Calculated properties

- BiTeF (P63mc): PET-MAD-S 1.6 (machine-learned potential) (remark: without LO-TO splitting) maximum zone-center phonon frequency (no LO-TO splitting) 213 1/cm
- CCu2NV4 (P-3m1, no. 164): DFT-r2SCAN atomic volume 11.2 Å^3/atom